Task: estimate the DFT-HSE06 result for Cd3AsI3 [Pm, no. 6].
Answer: calculated bandgap 1.9 eV